Computed values

formula & case & functional & remark & on-site force constant of Na along the softest direction [eV/Å²] & Na self-force constant in the principal direction of intermediate stiffness [eV/Å²] & maximum principal value of the onsite force-constant tensor Φii of the sodium atom [eV/Å²] \\
\hline
diamond (C) & Na(i) defect, charge state -1 & DFT-PBEsol & from a small supercell, whose images affect the defect strongly & 31.8 & 37.6 & 74.5 \\